{"formula": "AlN", "case": "As(N), charge 0, atom: Al with 3 N at 1.87 to 1.88 Å and 1 As at 2.23 Å, 2.2 Å from the defect", "xc": "r²SCAN", "Al Bader charge q (ground state) [e]": 2.34, "Al Bader charge variation ΔQ with respect to the perfect lattice [e]": -0.06}
{"formula": "bare α-Al2O3(0001)", "case": "surface Al atom (bonded to 3 O, and to Cl of the adsorbate; 0.4 Å above the adsorbate-free surface's top heavy atom; one of 3 alike) beside the adsorbed product of the step MoCl5 → MoCl4* + Cl*, coverage 0.73 per nm²", "xc": "r2SCAN on r2SCAN+rVV10 geometries", "remark": "the product may have lower forms", "ground-state q_Bader(Al) [e]": 2.46, "Bader charge of Al with the core hole (hole charge included) [e]": 2.87, "initial-state ΔBE(Al 2p3/2) range across like atoms (max − min) [eV]": 0.09}
{"formula": "Ta2N", "sg": "P-31m", "case": "Al migration by the interstitial mechanism", "xc": "r²SCAN", "aluminum Bader net charge in the minimum-energy state [e]": 0.72, "magnetic moment of Al in the lowest-energy state [Bohr magnetons]": 0.0, "ΔV_rel (ground state) [Å^3]": 18.3, "d_min(Al-Ta) in the lowest-energy configuration [angstrom]": 2.37, "d_min(Al-N) in the lowest-energy configuration [angstrom]": 2.72}
{"formula": "one Al atom on a free-standing graphene membrane with a F-terminated nanopore made by removing one six-membered ring, with 6 rim atoms bearing one F each", "case": "at its adsorption site", "xc": "r2SCAN+rVV10", "Bader partial charge of aluminum [e]": 0.95, "Hirshfeld-partitioned spin magnetization on Al [Bohr magnetons]": 0.09, "spin moment of the whole cell (N↑ − N↓) [Bohr magnetons]": 1, "shortest Al-C distance [angstrom]": 2.19}
{"formula": "bare NiAl(110)", "case": "surface Al atom (bonded to 6 Ni and 3 Al, and to F of the adsorbate; 0.2 Å above the adsorbate-free surface's top heavy atom) beside reacted ClF3 (split into Cl (on Al and Ni) and 3 × F (on Al)), coverage 1.08 per nm²", "xc": "r2SCAN on r2SCAN+rVV10 geometries", "remark": "other products may be lower", "ground-state q_Bader(Al) [e]": 1.94, "Bader charge of Al with the core hole (hole charge included) [e]": 0.78}
{"formula": "OH-terminated α-cristobalite SiO2(101) bearing 4.9 single Si–OH groups per square nanometer", "case": "Al atom (in AlCl; bonded to Cl, and to 2 O and Si of the surface) of reacted AlCl (turned into AlClHO (with OH from the slab, on O and Si)), areal coverage of 0.61 per square nanometer", "xc": "r2SCAN on r2SCAN+rVV10 geometries", "remark": "other products may be lower", "ground-state q_Bader(Al) [e]": 2.30, "Bader charge of Al with the core hole (hole charge included) [e]": 1.84, "adsorbate Bader electron gain in the core-hole state (overstates charge transfer)": 1.25}
{"formula": "ordered Hf0.5Zr0.5O2", "sg": "Pc", "case": "nearest-neighbor Al(Hf)–H(i) pair, polar orthorhombic phase, Hf and Zr in alternate (001) planes, charge -2, atom: Al with 6 O at 1.89 to 2.11 Å, part of the defect", "xc": "r²SCAN", "Al Bader charge q (ground state) [e]": 2.52}
{"formula": "clean Al(111) surface", "case": "surface Al atom (bonded to 9 Al, and to O of the adsorbate; 0.3 Å above the adsorbate-free surface's top heavy atom) beside intact adsorbed EtOH, areal coverage of 0.91 per square nanometer", "xc": "r2SCAN on r2SCAN+rVV10 geometries", "ground-state q_Bader(Al) [e]": 0.54, "Bader charge of Al with the core hole (hole charge included) [e]": -0.70}
{"formula": "Al at an Ta site in a-Ta40W35Si25", "case": "site average", "xc": "r²SCAN", "remark": "a learned potential made the glass", "Bader partial charge of aluminum [e]": 1.46, "V_B(Al) [Å^3]": 8.1, "magnetic moment of the aluminum atom, m(Al) [Bohr magnetons]": 0.0, "nearest-neighbour distance from Al [angstrom]": 2.55}
{"formula": "bare TiN(100)", "case": "Al atom (bonded to O and 2 C, and to N of the surface) of intact adsorbed AlMe2(OiPr), coverage 0.86 per nm²", "xc": "r2SCAN on r2SCAN+rVV10 geometries", "ground-state q_Bader(Al) [e]": 2.35}
{"formula": "amorphous Al2O3 MIM capacitor with Pt(111) electrodes", "case": "Al atom (bonded to 3 O at 1.74 to 1.78 Å and 1 Pt at 2.45 Å; 2.1 Å into the amorphous Al2O3 from the electrode's outer plane) in a stack", "xc": "r²SCAN", "remark": "one small model of the interface", "q_Bader(Al) in the ground state [e]": 2.51, "electron gain on the core-hole atom in bands within about 1 eV of the Fermi level": 0.02}
{"formula": "Ge", "sg": "Fd-3m", "case": "Al on Ge's site at the extrinsic stacking fault on (111), charge -1", "xc": "r2SCAN (VASP)", "Bader charge of Al at the site nearest the fault plane [e]": 1.8, "distance from Al on the site closest to the fault plane to its nearest Ge neighbor [angstrom]": 2.453, "off-center displacement of Al at the site closest to the fault plane [angstrom]": 0.01, "Bader charge on Al in the bulk-like region far from the fault [e]": 1.8, "shortest Al–Ge bond length far from the fault [angstrom]": 2.451, "distance of the Al atom from its ideal site in the bulk-like region far from the fault [angstrom]": 0.00}
{"formula": "InGaZnO4", "sg": "P2/m", "case": "nearest-neighbor Al(Ga)–Al(Zn) pair, Ga and Zn ordered in rows, charge +1, atom: Al with 5 O at 1.82 to 2.06 Å, part of the defect", "xc": "r²SCAN", "Al Bader charge q (ground state) [e]": 2.50}
{"formula": "Al atom added to borophosphosilicate glass (3 B : 2 P : 14 Si)", "case": "net charge +3, mean of per-cell minimum-energy sites", "xc": "r²SCAN", "remark": "the glass is a bond-switching model", "Bader partial charge of aluminum [e]": 2.62, "spin moment of the whole cell (N↑ − N↓) [Bohr magnetons]": 0}
{"formula": "single Al atom on S-deficient freestanding monolayer 1H-WS2, two neighbouring S atoms removed from the top surface", "case": "as adsorbed, incident from above", "xc": "r2SCAN+rVV10", "Bader partial charge of aluminum [e]": 0.91, "Hirshfeld-partitioned spin magnetization on Al [Bohr magnetons]": 0.90, "spin moment of the whole cell (N↑ − N↓) [Bohr magnetons]": 3, "shortest Al-W distance [angstrom]": 2.71}
{"formula": "Al adatom on free-standing 1H-TaS2 monolayer with a Ta monovacancy", "case": "at its adsorption site", "xc": "rev-vdW-DF2", "Bader partial charge of aluminum [e]": 2.21, "Hirshfeld-partitioned spin magnetization on Al [Bohr magnetons]": 0.00, "spin moment of the whole cell (N↑ − N↓) [Bohr magnetons]": 0, "shortest Al-S distance [angstrom]": 2.25}
{"formula": "Si(100)-(2×1), with one OH and one H on each dimer, and every OH on the same side of the row", "case": "Al atom (bonded to 3 Cl, and to O of the surface) of intact adsorbed AlCl3, coverage 0.85 per nm²", "xc": "r2SCAN on r2SCAN+rVV10 geometries", "ground-state q_Bader(Al) [e]": 2.41, "Bader charge of Al with the core hole (hole charge included) [e]": 2.65, "adsorbate Bader electron gain in the core-hole state (overstates charge transfer)": 0.17}
{"formula": "Ti2CN", "sg": "I41/amd", "case": "aluminum interstitial migration, alloy with an ordered atomic arrangement", "xc": "r²SCAN", "aluminum Bader net charge in the minimum-energy state [e]": 2.37, "magnetic moment of Al in the lowest-energy state [Bohr magnetons]": 0.0, "ΔV_rel (ground state) [Å^3]": 19.5, "d_min(Al-N) in the lowest-energy configuration [angstrom]": 1.82, "d_min(Al-C) in the lowest-energy configuration [angstrom]": 1.89, "d_min(Al-Ti) in the lowest-energy configuration [angstrom]": 2.24}
{"formula": "GaN", "case": "nearest-neighbor Al(Ga)–F(i) pair, charge +1, atom: Al with 1 F at 1.79 Å and 3 N at 1.85 to 1.87 Å, part of the defect", "xc": "r²SCAN", "Al Bader charge q (ground state) [e]": 2.43}
{"formula": "clean Ru(0001) surface", "case": "Al atom (bonded to 2 C, and to 3 Ru of the surface) of intact adsorbed AlHMe2, areal coverage of 0.99 per square nanometer", "xc": "r2SCAN on r2SCAN+rVV10 geometries", "remark": "at best metastable, as a reacted form is lower", "ground-state q_Bader(Al) [e]": 2.20, "Bader charge of Al with the core hole (hole charge included) [e]": 1.60, "adsorbate Bader electron gain in the core-hole state (overstates charge transfer)": 1.33}
{"formula": "Al at an Ni site in a-Ni50Ta50", "case": "site average", "xc": "r²SCAN", "remark": "a learned potential made the glass", "Bader partial charge of aluminum [e]": 1.44, "V_B(Al) [Å^3]": 7.4, "magnetic moment of the aluminum atom, m(Al) [Bohr magnetons]": 0.0, "nearest-neighbour distance from Al [angstrom]": 2.33}
{"formula": "W2N", "sg": "I41/amd", "case": "aluminum interstitial migration", "xc": "r²SCAN", "Bader atomic charge of aluminum in the transition-state configuration [e]": 2.06, "Al magnetic moment at the saddle point [Bohr magnetons]": 0.0, "relaxation volume at the saddle point [Å^3]": 20.7, "minimum Al-N distance at the transition state [angstrom]": 1.99, "minimum Al-W distance at the transition state [angstrom]": 2.23}
{"formula": "Ti3SiC2", "sg": "P63/mmc", "case": "Al on Si's site", "xc": "r²SCAN", "partial charge on aluminum from Bader analysis [e]": -0.26, "Al site moment, m(Al) [Bohr magnetons]": 0.0, "relaxation volume [Å^3]": 3.4, "minimum Al-Ti distance [angstrom]": 2.74, "minimum Al-Si distance [angstrom]": 2.98}
{"formula": "fluorinated MgO(111), with 13.1 bridging F per nm²", "case": "Al atom (bonded to 3 Cl, and to F of the surface) of intact adsorbed AlCl3, coverage 1.09 per nm²", "xc": "r2SCAN on r2SCAN+rVV10 geometries", "ground-state q_Bader(Al) [e]": 2.40, "Bader charge of Al with the core hole (hole charge included) [e]": 2.61, "adsorbate Bader electron gain in the core-hole state (overstates charge transfer)": 0.10}
{"formula": "clean RuAl(110) surface", "case": "Al atom (in CH3AlCl; bonded to C and Cl, and to 2 Ru of the surface) of reacted AlMeCl2 (split into CH3AlCl (on Ru) and Cl (on Al and Ru)), areal coverage of 1.00 per square nanometer", "xc": "r2SCAN on r2SCAN+rVV10 geometries", "remark": "other products may be lower", "ground-state q_Bader(Al) [e]": 1.99, "Bader charge of Al with the core hole (hole charge included) [e]": 1.18, "adsorbate Bader electron gain in the core-hole state (overstates charge transfer)": 1.58}
{"formula": "HfN", "sg": "Fm-3m", "case": "vacancy-mediated aluminum diffusion, replacing hafnium, with a hafnium-site vacancy as its partner", "xc": "r²SCAN", "Bader atomic charge of aluminum in the transition-state configuration [e]": 2.43, "Al magnetic moment at the saddle point [Bohr magnetons]": 0.0, "relaxation volume at the saddle point [Å^3]": 1.1, "minimum Al-N distance at the transition state [angstrom]": 1.89}
{"formula": "Pt", "sg": "Fm-3m", "case": "Al on Pt's site at the coherent twin boundary on (111)", "xc": "r²SCAN", "Bader charge of Al at the site nearest the fault plane [e]": 2.27, "d_NN(Al), site closest to fault plane [angstrom]": 2.743, "Bader charge on Al in the bulk-like region far from the fault [e]": 2.29, "nearest-neighbor distance of Al far from the fault [angstrom]": 2.73, "relaxation volume far from the fault [Å^3]": -2.0}
{"formula": "NiSi", "sg": "Pnma", "case": "Al(Si), MnP-type, supercell with 96 lattice sites", "xc": "r²SCAN", "partial charge on aluminum from Bader analysis [e]": 1.91, "minimum Al-Ni distance [angstrom]": 2.37, "off-center displacement of Al [angstrom]": 0.10, "CN(Al)": 8, "relaxation volume [Å^3]": 1.5, "minimum elastic dipole eigenvalue P_min [eV]": 1.3}
{"formula": "Al atom dissolved interstitially in amorphous Ni50Zr50", "case": "initial guess: largest voids, structure relaxed, mean across sites", "xc": "r²SCAN", "remark": "a learned potential made the glass", "Bader partial charge of aluminum at rest, not at the saddle point [e]": 0.64, "volume assigned to aluminum at rest by Bader partitioning of the charge density [Å^3]": 13.0, "magnetic moment of Al at rest [Bohr magnetons]": 0.0, "separation of the aluminum atom from its closest neighbor in the relaxed state [angstrom]": 2.40}
{"formula": "amorphous Al2O3 MIM capacitor with W(110) electrodes", "case": "Al atom (bonded to 3 O at 1.81 to 2.02 Å and 1 W at 2.69 Å; 2.6 Å into the amorphous Al2O3 from the electrode's outer plane) in a stack", "xc": "r²SCAN", "remark": "one small model of the interface; the stack has a lower, rebuilt form", "q_Bader(Al) in the ground state [e]": 2.07, "electron gain on the core-hole atom in bands within about 1 eV of the Fermi level": 0.02}
{"formula": "NbN", "sg": "P-6m2", "case": "Al on N's site", "xc": "r²SCAN", "partial charge on aluminum from Bader analysis [e]": 1.42, "Al site moment, m(Al) [Bohr magnetons]": 0.0, "relaxation volume [Å^3]": 12.8, "minimum Al-Nb distance [angstrom]": 2.37, "minimum Al-N distance [angstrom]": 2.93}
{"formula": "gaseous triethylaluminium (AlEt3)", "case": "Al atom (bonded to 3 C), molecule in isolation", "xc": "r2SCAN on r2SCAN+rVV10 geometries", "ground-state q_Bader(Al) [e]": 2.22, "Bader charge of Al with the core hole (hole charge included) [e]": 2.20}